DFT results

Task: estimate the hybrid DFT (HSE06) result for a neutral Rh-on-Se antisite in NaRhSe2 [R-3m] (28-atom cell, from the pure elements) (remark: doubtful: it includes the strain energy of another functional's geometry).
Answer: energy of formation 3.2 eV

Task: estimate the hybrid DFT (HSE06) result for the neutral N vacancy in AuMn2N [R-3m] (28-atom supercell, elemental reference states) (remark: doubtful: it includes the strain energy of another functional's geometry).
Answer: energy of formation 0.3 eV

Task: estimate the DFT-PBEsol result for a neutral V$_{Mo}$ center (next to 1 Mo and 11 Pd) in Mo$_3$Pd$_{13}$ [Amm2, No. 38] (32-atom cell, Mo-rich).
Answer: energy of formation 1.8 eV

Task: estimate the MACE-MPA-0 (machine-learned potential) result for a neutral V$_{Ge}$ center in PdAl$_6$Ge$_2$ [P31m, No. 157] (27-atom cell, from the pure elements).
Answer: energy of formation 0.7 eV